Simulation summary

We ran SevenNet-0 (machine-learned potential) on Fe3Ge (space group Pm-3m) (ε_[111] = -1%, uniaxial) and found that its wavenumber of the lowest-lying optical phonon at the Brillouin zone centre (negative if imaginary) is 67.13 cm^-1. When Ga3SnCN3 (space group Pm) is calculated with r2SCAN, the average distance from the Sn site to its 4 nearest neighbors is 2.079 Å. We ran r2SCAN on chalcopyrite cadmium tin diphosphide and found that its mean atomic volume is 25.5 A^3/atom. We ran DD-r2SCANH on C3BrN (space group P21/m) (3 GPa) and found that its calculated smallest valence-to-conduction band gap at the same k-point is 5.475 eV. When Nb2MoPd (space group P4/mmm) is calculated with HSE06, the wavenumber of the lowest-lying optical phonon at the Brillouin zone centre (negative if imaginary) is 130.4 cm^-1. We ran PET-OMAD-S (machine-learned potential) on Al4NP2As (space group Amm2) and found that its mean atomic volume is 18.0 A^3/atom. When YTiPt (space group P4/nmm) is calculated with PBEsol, the N(E) within ~0.2 eV of EF is 1.044 states/eV per atom, the G_VRH is 33.79 GPa, the VRH Young's modulus is 92.15 GPa, the stiffness matrix element C11 is 158.8 GPa, the stiffness matrix element C12 is 80.73 GPa and the stiffness matrix element C13 is 91.58 GPa. When Sr2PbSnO6 (space group P21/c) is calculated with r2SCAN, the unit-cell parameter a is 5.800 Å, the unit cell dimension b is 5.871 Å, the cell length c is 10.06 Å, the density is 7.080 g/cm³, the ⟨dNN⟩ is 2.165 Å and the conventional unit-cell parameter β is 125.1 °.